First-principles data

AM05 run on Ti, (0001) film, about 12 Å thick, with Nb for the outermost Ti finished: density of states within about 0.2 eV of the Fermi level = 1.006 states/eV per atom
BLYP run on MoGeSi (space group I4mm), (110) facet, 11.5 Å film finished: density of states within about 0.2 eV of the Fermi level = 0.550 states/eV per atom
DFT-PBE run on MnTiBa₂Sb₄ (space group I-4m2), (100) facet, 8.9 Å film (remark: doubtful) finished: density of states within about 0.2 eV of the Fermi level = 0.413 states/eV per atom, spin polarisation near the Fermi level = -13.94 %, largest spin moment on one atom = 3.486 μB
revPBE run on fcc Cu finished: density of states within about 0.2 eV of the Fermi level = 0.295 states/eV per atom, mean Fermi velocity = 11.04 10⁵ m/s